DFT results

crystal & symmetry & system & method & remark & result \\
\hline
[NbO(C6H5O2)(OH)2(H2O)] in aqueous solution & - & octahedral, singlet, ligand bound by 1 phenolic O and 1 phenolic OH, protonated at coordinated phenolic O; ligand, in any protonation state: catecholate & B3LYP-D4/C-PCM with 12 explicit outer waters & - & mean bond length from Nb to the ligand's phenolic O 2.035 Å; mean bond length from Nb to the ligand's phenolic OH 2.388 Å; d_avg(Nb=O) 1.757 Å; average Nb–OH bond length 1.938 Å; average Nb–OH₂ bond length 2.250 Å; count of donated hydrogen bonds to outer-sphere water 5 \\
wet-etch step in which aqueous F⁻ breaks the Si-Ge bond of the SiGe cluster model Si(GeH3)2F-GeH3 & - & plus 3 explicit H2O, etchant conc. 1 M, proceeding associatively & ωB97M-V/SMD//B3LYP-D4 & this method missed its lab check; no saddle was found, so a constrained structure stands in for it & ΔE_elec of TS1 (Si-F formation) vs. separated reactants -32.2 kJ/mol; electronic energy of TS3 (Si–O bond formation) relative to separated reactants -12.8 kJ/mol \\
zinc-blende boron phosphide & F-43m, No. 216 & As at the B position & r²SCAN with HSE06 band edges & such peaks were too low in GaN & PL peak position for radiative electron capture by the +2 charge state 0.89 eV \\
adatom of H on free-standing monolayer WS2 (2H) under 4% biaxial tension & - & - & rev-vdW-DF2 & depends on the cell's size; the same atoms are lower as another defect; not checked against measurements & binding energy of the free neutral atom to the sheet (positive if bound) 0.80 eV \\
gaseous Hacnac⁻ & - & doublet, anion of: 4-methylamino-3-penten-2-one & ωB97X-D3(BJ) & more diffuse functions might bind the anion more; the ion is at best metastable & vibrational zero-point energy 4.369 eV \\
O interstitial in amorphous InGaZnO4 (cooling rate 270 K/ps) & - & averaged over sites & HSE06 (relaxed in HSE06) & a learned potential made the glass; not checked against measurements, and a related check on crystals missed; the RPA puts such levels lower in energy & (0/2-) charge transition level below the CBM 1.08 eV \\
gas-phase dissociation GaHMe2 → GaMe2 + H & - & - & ωB97M-V//ωB97X-D3(BJ) & not checked against measurements & BDE(0 K) 3.42 eV \\
one cobalt atom on an unsupported 1H-WS2 monolayer with a pair of sulfur vacancies stacked directly above one another in the two faces & - & - & RPBE on r²SCAN+rVV10 geometries & the same calculation in r2SCAN+rVV10 missed its lab check & binding energy at the most stable site, relative to the free atom (positive = bound) 2.81 eV; penetration transition-state energy vs. free atom -0.01 eV; ΔE at the most stable site, relative to an adatom on the defect-free sheet -1.10 eV; energy of the penetration transition state referenced to the adatom on the pristine sheet 1.69 eV \\
4H-SiC (000-1) surface with all dangling bonds capped by H & - & reaction H* + H* → H2(g) (recombinative desorption) at two neighbouring top atoms (C-H and C-H), slab model with a 0.98 nm² lateral cell & r²SCAN+rVV10 & this method missed its lab check on barriers; a spin crossing wasn't calculated; its electronic state is in doubt & reverse barrier from the adsorbed products 0.43 eV \\
Cd-doped InP (F-43m, 6.25% of In sites substituted, 1.2×10²¹ cm⁻³) & - & non-SOC calculation, ordered array of charge-neutral dopants, undoped r2SCAN+rVV10 cell parameters & HSE06 on r²SCAN geometries & not checked against measurements & hole–dopant coupling strength (RMS matrix element × cell volume, Δk = 0.76 Å⁻¹, 0.25 eV from the VBM) 70 eV Å³ \\
cubic boron nitride & - & Mg at the B position, q = -1, n_def = 1 × 10²⁰ cm⁻³, no scattering by free carriers & PBEsol (partly with r²SCAN force constants) + T-matrix and Boltzmann transport & the same calculation in r2SCAN missed its lab check on dopants that give free carriers; the defect's scattering is probably a little low & relative reduction in κph (300 K) 54 %; 1/κ_defective − 1/κ_pristine at 300 K 1.3 m K/kW \\
clean Cu(111) & - & ordered monolayer of C6H6O (R-OH → RO* + ½ H2, R = phenyl), surface density 4.55 molecules per nm², 2 in each cell & rev-vdW-DF2 & this kind of calculation missed its lab check; such changes were mostly too negative & overlayer-induced change in work function ΔW -0.86 eV \\
α-cristobalite SiO2(101) surface with 4.9 single silanols/nm² & - & etch step (*O)3Si(CH3) + H2O(g) → (*O)3Si(OH) + CH4(g) (H2O replacing CH3), simulation box with 1.63 nm² in-plane area & rev-vdW-DF2//r²SCAN+rVV10 & r2SCAN+rVV10 missed its lab check on barriers & forward barrier from the adsorbed state 2.23 eV; relative TS energy (separated reactants = 0) 1.57 eV; reverse barrier from the adsorbed products 2.80 eV \\
gas-phase ion-pair formation e⁻ + GeMe3(NEt2) → GeMe2(NEt2)⁺ + CH3⁻ + e⁻ & - & - & B2GP-PLYP-D3(BJ)//ωB97X-D3(BJ) & not checked against measurements & thermochemical threshold Eth(0 K) 8.78 eV \\
c-ZrO2 (100) slab in vacuum (Fm-3m, 5 cation layers) & - & no adsorbates, symmetry imposed & r²SCAN+rVV10 & this method missed its lab check; keeps its phase only while its symmetry is held & cation interlayer relaxation Δd_1,2 vs. bulk (counted from the surface inward, top and bottom averaged) 3.0 %; cation interlayer relaxation Δd_2,3 vs. bulk (counted from the surface inward, top and bottom averaged) 0.8 % \\
Ge–H bond cleavage in GeF3-H by HF2⁻ in aqueous solution & - & plus 3 explicit H2O, etchant conc. 1 M, proceeding associatively & B3LYP-D4/C-PCM & this method missed its lab check; ωB97M-V's barriers for Ge and SiGe are far above those from measured etch rates & rise in G at 25 °C evaluated between the same two points as the ωB97M-V barrier 76.9 kJ/mol \\
interstitial H in amorphous In-Ga oxide (In:Ga = 2:1) & - & charge +1, as a hydroxyl whose O is bonded to In at 2.19 Å, In at 2.34 Å, In at 2.49 Å, with the next O 1.89 Å from H & r²SCAN & a learned potential made the glass; this method's wavenumbers just missed their lab check & ν_O-H (harmonic) 3467 1/cm; O-H bond length 0.979 Å; Bader charge of H 0.58 e \\
amorphous In-Zn oxide (In:Zn = 2:1) & - & O atom (bonded to 4 In; 3.42 Å from the defect) at interstitial H (charge -1; as a hydroxyl; nearest metals In at 2.3 Å, Zn at 2.3 Å, In at 2.4 Å, In at 2.5 Å and In at 2.9 Å) & r²SCAN & not checked against measurements; a learned potential made the glass; it may ionize in a larger cell; metals trap two of the electrons, and in HSE06 such forms are almost never as stable as charge +1; includes a lasting rearrangement of the glass; without the cell's charged background, about 0.2 eV higher per unit of positive charge; with the core hole its sign may differ & O 1s binding energy shift in the initial-state approximation, relative to the O mean in the pristine film -0.69 eV; defect-induced initial-state shift in the O 1s binding energy of the same atom -0.93 eV \\
near-interfacial V_O in an amorphous SiO2/InGaZnO4 bilayer, both layers amorphous & - & distance to interface 2 = 3.1 Å, in a-InGaZnO4, nearest neighbors 1 × Ga, 1 × In, 1 × Zn & TASK & one site in one model; a metastable level in HSE06; the glass itself may hold the carrier; the same calculation in HSE06 missed its lab check & thermodynamic transition level ε(+1/0) relative to the valence band maximum of amorphous InGaZnO4 1.55 eV \\
monoclinic (P21/c) ZrO2 with Y on 6.25% of the cation sites and compensating vacancies on 1.56% of the O sites & - & clamped to the polar phase's (001) plane at -2% biaxial strain, in its own lowest orientation, one quasi-random Zr30Y2O63 cell & GGA-PBEsol & not checked against measurements & calculated bandgap energy (counting any defect levels) 3.62 eV \\
niobium disilicide & P6222, No. 180 & free-standing 0.37 nm thick (10-10) film, 5-layer slab, Si-terminated on both sides, outermost Si–Si interlayer spacing 0.66 Å before relaxation, transport along [1-210] at 300 K & PBEsol + non-self-consistent spin-orbit coupling on rescaled r²SCAN geometries & not checked against measurements & ballistic-limit G/W (chemical potential shift Δμ = -0.2 eV) 3.02 G₀/nm; ballistic-limit G/W (chemical potential shift Δμ = -0.1 eV) 2.98 G₀/nm; ballistic-limit G/W (chemical potential shift Δμ = +0.1 eV) 3.36 G₀/nm; ballistic-limit G/W (chemical potential shift Δμ = +0.2 eV) 3.10 G₀/nm \\
amorphous In-Ga-Zn oxide (In:Ga:Zn = 1:2:1) & - & O atom (bonded to 2 Ga and 1 Zn at 1.84 to 1.95 Å), defect-free, quenched sample 1 & HSE06 on r²SCAN geometries & such values missed their lab check; a learned potential made the glass & NQCC C_Q for ¹⁷O 5.21 MHz \\
bare RuAl(110) & - & surface Ru atom (bonded to H, 6 Al and 4 Ru, and to C and Hf of the adsorbate; 0.2 Å above the adsorbate-free surface's top heavy atom) beside reacted HfCp(NMe2)3 (split into C11H22HfN3 (on Al and Ru) and H (on Ru)), coverage 1.00 per nm² & r²SCAN+rVV10 & other products may be lower & internuclear distance of the ruthenium-hydrogen bond 1.65 Å; shortest Ru–Al bond length 2.56 Å; largest bonded Ru–Al distance 2.69 Å; length of the shortest ruthenium–ruthenium bond 2.94 Å; maximum Ru–Ru bond length 3.11 Å; length of the Ru-C bond to the adsorbed species 2.21 Å \\
gas-phase reaction MgCp(NH2) → MgCp + NH2 & - & - & a collision-limit estimate on CCSD(T)//PBE0-D3(BJ) & not checked against measurements & common logarithm of an upper bound on the high-pressure-limit rate constant in s⁻¹ at 200 °C -22.2; common logarithm of an upper bound on the high-pressure-limit rate constant in s⁻¹ at 300 °C -15.5; common logarithm of an upper bound on the high-pressure-limit rate constant in s⁻¹ at 400 °C -10.8 \\
C substituting for Si at the (112)[1-10] symmetric tilt grain boundary in C11b WSi2 & - & substituting on the most compressed Si site, one solute atom per 0.82 nm² & r²SCAN & not checked against measurements & E_seg vs. substitutional solute in bulk WSi2 (E_seg < 0: segregation favored) -0.48 eV \\
(111)-cut slab of r-phase (R3) HfO2 with 5 cationic layers and vacuum on both sides & - & orientation given for a 5.1 × 5.1 × 5.1 Å bulk cell, uncapped, face labels follow the film's initial, as-cut polarization & r²SCAN+rVV10 & not checked against measurements; the film left that phase as it relaxed, and what it became depends on the search & avg. bond length (cation layer no. 1 from the +P surface) 2.107 Å; avg. bond length (cation layer no. 2 from the +P surface) 2.116 Å; avg. bond length (cation layer no. 3 from the +P surface) 2.116 Å; avg. bond length (cation layer no. 4 from the +P surface) 2.117 Å; avg. bond length (cation layer no. 5 from the +P surface) 2.101 Å \\
atomic N adsorbed on diamond(100)-(2×1), with one H on each dimer atom & - & coverage 0.99 per nm², reacted: NH (with H from the surface, on C) & r²SCAN+rVV10 & not checked against measurements; other products may be lower & ΔE_ads, reactive, from the gas phase (exothermic < 0) -3.02 eV \\
aqueous-phase Si–H bond breaking induced by OH⁻ in the Si(GeH3)F2–H cluster representing SiGe & - & plus 3 explicit H2O, etchant conc. 1 M, proceeding associatively & r²SCAN-D4/SMD//B3LYP-D4 & this method missed its lab check; no saddle was found, so a constrained structure stands in for it & free energy of TS1 (Si–O formation with H transfer) relative to the isolated reactants at 25 °C 36.1 kJ/mol \\
H–Mn pair (neutral atoms, isolated) & - & lowest-energy state found, separate α and β spatial orbitals & scalar-relativistic r²SCAN & - & 2M_S at R = 1.2 Å 4 \\
Mo self-diffusion along the metastable form of the coincidence interface of Mo(110) with two sheets of graphene & - & 16:22 interface supercell, layers twisted by 6.2°, graphene lattice strained -0.1% and -2.6% & r²SCAN+rVV10 & the same calculation in r2SCAN missed its lab check; an idealized interface; the clean interface may be only metastable & vacancy migration barrier along [-111] (Mo vacancy) 1.68 eV; vacancy migration barrier along [1-12] (Mo vacancy) 1.68 eV; activation energy for Mo self-interstitial migration along [-111] 0.91 eV; activation energy for Mo self-interstitial migration along [1-12] 0.91 eV \\
loss of SiI2 from cyclo[C(CH2CH3)(SiI2)CHCHCHCH](a) to give EtCp(a) + SiI2(a) on CoSi2 (Si-terminated (111) surface) & - & - & rev-vdW-DF2 & this method missed its lab check & activation barrier relative to the adsorbed reactant 0.68 eV \\
polar orthorhombic (Pca21) Hf0.5Zr0.5O2 with Lu on 12.5% of the cation sites and compensating vacancies on 3.12% of the O sites & - & stress-free, one quasi-random Hf14Zr14Lu4O62 cell & DFT-LDA & not checked against measurements & cell length a 5.184 Å; unit-cell parameter b 5.025 Å; unit-cell parameter c 5.063 Å \\